| Formula | Space group | measured | Method | Remark | Result |
|---|---|---|---|---|---|
| CoPd<sub>2</sub>In<sub>3</sub> | P-3m1 | - | PBEsol | the magnetic order is undecided | site magnetic moment (max.) 0.85 μB; spontaneous magnetization 0.00 T; spin polarization ratio at the Fermi energy (absolute value) 0.00 %; energy of the lowest non-ferromagnetic order relative to the ferromagnetic state -4 meV per magnetic atom |
| Cr<sub>6</sub>Co<sub>3</sub>NiSi<sub>2</sub>C<sub>2</sub> | Ima2 | - | r²SCAN | - | site magnetic moment (max.) 1.82 μB; spontaneous magnetization 0.00 T; spin polarization ratio at the Fermi energy (absolute value) 0.00 %; energy of the lowest non-ferromagnetic order relative to the ferromagnetic state -44 meV per magnetic atom |
| SrTi<sub>2</sub>H<sub>6</sub> | Pnma | - | r²SCAN | - | site magnetic moment (max.) 0.52 μB; spontaneous magnetization 0.00 T; spin polarization ratio at the Fermi energy (absolute value) 0.00 % |
| V2WO7 | P-1 | - | r2SCAN+U+rVV10 | - | site magnetic moment (max.) 0.94 μB; spontaneous magnetization 0.22 T; energy of the lowest non-ferromagnetic order relative to the ferromagnetic state 1 meV per magnetic atom |
| CuPdO<sub>2</sub> | P2/m | - | r2SCAN+U | - | site magnetic moment (max.) 0.62 μB; spontaneous magnetization 0.00 T; energy of the lowest non-ferromagnetic order relative to the ferromagnetic state -15.8 meV per magnetic atom |
| NiAs2S4 | Pnma | - | r2SCAN+rVV10 | - | site magnetic moment (max.) 1.35 μB; spontaneous magnetization 0.00 T; energy of the lowest non-ferromagnetic order relative to the ferromagnetic state -29 meV per magnetic atom |
| Co<sub>2</sub>RhSb<sub>3</sub> | P2/m | - | r2SCAN+rVV10 | - | site magnetic moment (max.) 1.98 μB; spontaneous magnetization 0.29 T; spin polarization ratio at the Fermi energy (absolute value) 24 % |
| ZnFeAuSe<sub>3</sub> | Cm | - | r2SCAN+rVV10 | - | site magnetic moment (max.) 3.31 μB; spontaneous magnetization 0.00 T; energy of the lowest non-ferromagnetic order relative to the ferromagnetic state -323 meV per magnetic atom |
| Mg<sub>3</sub>Co<sub>2</sub> | P4<sub>1</sub>32 | - | r²SCAN | - | site magnetic moment (max.) 1.76 μB; spontaneous magnetization 0.47 T; spin polarization ratio at the Fermi energy (absolute value) 23 %; energy of the lowest non-ferromagnetic order relative to the ferromagnetic state 64 meV per magnetic atom |
| LaFeF<sub>6</sub> | P2<sub>1</sub>/m | - | r2SCAN+U | - | site magnetic moment (max.) 4.05 μB; spontaneous magnetization 0.00 T; energy of the lowest non-ferromagnetic order relative to the ferromagnetic state -52.1 meV per magnetic atom |
| BaYNiO<sub>4</sub> | P2<sub>1</sub>/m | - | r2SCAN+U | the magnetic order is undecided | site magnetic moment (max.) 1.53 μB; spontaneous magnetization 0.13 T; spin polarization ratio at the Fermi energy (absolute value) 100 %; energy of the lowest non-ferromagnetic order relative to the ferromagnetic state 0.0 meV per magnetic atom |
| Y2FeS5 | I4/mmm | - | r2SCAN+rVV10 | - | site magnetic moment (max.) 3.44 μB; spontaneous magnetization 0.00 T; spin polarization ratio at the Fermi energy (absolute value) 0.00 %; energy of the lowest non-ferromagnetic order relative to the ferromagnetic state -134 meV per magnetic atom |
| CoPtAl | Cmcm | - | r²SCAN | - | site magnetic moment (max.) 1.75 μB; spontaneous magnetization 0.00 T; spin polarization ratio at the Fermi energy (absolute value) 0.00 %; energy of the lowest non-ferromagnetic order relative to the ferromagnetic state -70 meV per magnetic atom |
| VAsO<sub>4</sub> | Pnma | - | r2SCAN+U | - | site magnetic moment (max.) 1.50 μB; spontaneous magnetization 0.00 T; energy of the lowest non-ferromagnetic order relative to the ferromagnetic state -10 meV per magnetic atom |
| TiAu<sub>6</sub> | I4/mmm | - | r²SCAN | - | site magnetic moment (max.) 1.47 μB; spontaneous magnetization 0.00 T; spin polarization ratio at the Fermi energy (absolute value) 0.00 %; energy of the lowest non-ferromagnetic order relative to the ferromagnetic state -74 meV per magnetic atom |
| V<sub>2</sub>AlAs<sub>3</sub> | P3m1 | - | r2SCAN+rVV10 | - | site magnetic moment (max.) 2.18 μB; spontaneous magnetization 0.00 T; spin polarization ratio at the Fermi energy (absolute value) 0.00 %; energy of the lowest non-ferromagnetic order relative to the ferromagnetic state -57.7 meV per magnetic atom |
| BaCu<sub>4</sub>O<sub>5</sub> | C2/m | - | r²SCAN | - | site magnetic moment (max.) 0.61 μB; spontaneous magnetization 0.00 T; spin polarization ratio at the Fermi energy (absolute value) 0.00 %; energy of the lowest non-ferromagnetic order relative to the ferromagnetic state -40.6 meV per magnetic atom |
| CrCoRuSi | F-43m | - | r²SCAN | - | site magnetic moment (max.) 2.00 μB; spontaneous magnetization 0.73 T; spin polarization ratio at the Fermi energy (absolute value) 100 %; energy of the lowest non-ferromagnetic order relative to the ferromagnetic state 29 meV per magnetic atom |
| Cr<sub>2</sub>CoGa | Immm | Cr2CoGa (phase not stated): saturation magnetisation = 0.0528 T (possibly incomplete atomic order) | r²SCAN | - | site magnetic moment (max.) 2.56 μB; spontaneous magnetization 0.00 T; spin polarization ratio at the Fermi energy (absolute value) 0.00 % |
| Y2PaRh2 | C2/c | - | r²SCAN | the magnetic order is undecided | site magnetic moment (max.) 0.04 μB; spontaneous magnetization 0.02 T; spin polarization ratio at the Fermi energy (absolute value) 11 %; energy of the lowest non-ferromagnetic order relative to the ferromagnetic state 2 meV per magnetic atom |
| Ni<sub>2</sub>W<sub>2</sub>SiO<sub>10</sub> | Cc | - | r2SCAN+U | - | site magnetic moment (max.) 1.71 μB; spontaneous magnetization 0.00 T; energy of the lowest non-ferromagnetic order relative to the ferromagnetic state -3.4 meV per magnetic atom |
| Ti7Ge | Ama2 | - | r²SCAN | - | site magnetic moment (max.) 0.51 μB; spontaneous magnetization 0.03 T; spin polarization ratio at the Fermi energy (absolute value) 8 % |
| Ti<sub>6</sub>Sn<sub>2</sub>O | I4/mmm | - | r²SCAN | - | site magnetic moment (max.) 0.50 μB; spontaneous magnetization 0.00 T; spin polarization ratio at the Fermi energy (absolute value) 0.00 %; energy of the lowest non-ferromagnetic order relative to the ferromagnetic state -23 meV per magnetic atom |
| Ge<sub>2</sub>TaSe<sub>4</sub> | P-3m1 | - | r2SCAN+rVV10 | the magnetic order is undecided | site magnetic moment (max.) 0.46 μB; spontaneous magnetization 0.06 T; spin polarization ratio at the Fermi energy (absolute value) 52 %; energy of the lowest non-ferromagnetic order relative to the ferromagnetic state 1 meV per magnetic atom |
| Cu<sub>8</sub>NiTa<sub>10</sub>F<sub>60</sub> | I4/m | - | r2SCAN+U | the magnetic order is undecided | site magnetic moment (max.) 1.76 μB; spontaneous magnetization 0.01 T; energy of the lowest non-ferromagnetic order relative to the ferromagnetic state 0.0 meV per magnetic atom |
| ScFe | P6/mmm | - | r²SCAN | - | site magnetic moment (max.) 2.27 μB; spontaneous magnetization 0.00 T; spin polarization ratio at the Fermi energy (absolute value) 0.00 %; energy of the lowest non-ferromagnetic order relative to the ferromagnetic state -7 meV per magnetic atom |
| YCoMnO<sub>5</sub> | P4/mmm | - | r2SCAN+U | - | site magnetic moment (max.) 2.91 μB; spontaneous magnetization 0.34 T; spin polarization ratio at the Fermi energy (absolute value) 100 %; energy of the lowest non-ferromagnetic order relative to the ferromagnetic state -153 meV per magnetic atom |
| GaNbTe3 | C2 | - | r2SCAN+rVV10 | the magnetic order is undecided | site magnetic moment (max.) 0.56 μB; spontaneous magnetization 0.00 T; spin polarization ratio at the Fermi energy (absolute value) 0.00 %; energy of the lowest non-ferromagnetic order relative to the ferromagnetic state -4 meV per magnetic atom |
| SrLaMnFeO6 | R3 | - | r2SCAN+U | - | site magnetic moment (max.) 3.91 μB; spontaneous magnetization 0.80 T; energy of the lowest non-ferromagnetic order relative to the ferromagnetic state 6 meV per magnetic atom |
| MnAl<sub>3</sub>Ge | Pmm2 | - | r²SCAN | - | site magnetic moment (max.) 3.14 μB; spontaneous magnetization 0.00 T; spin polarization ratio at the Fermi energy (absolute value) 1 %; energy of the lowest non-ferromagnetic order relative to the ferromagnetic state -78 meV per magnetic atom |
| Fe<sub>2</sub>TaAl | P3m1 | - | r²SCAN | - | site magnetic moment (max.) 2.19 μB; spontaneous magnetization 0.03 T; spin polarization ratio at the Fermi energy (absolute value) 4 %; energy of the lowest non-ferromagnetic order relative to the ferromagnetic state -29 meV per magnetic atom |
| SrCuFeO3 | P4/nmm, tetragonal | - | r2SCAN+U | - | site magnetic moment (max.) 3.71 μB; spontaneous magnetization 0.00 T; energy of the lowest non-ferromagnetic order relative to the ferromagnetic state -158.7 meV per magnetic atom |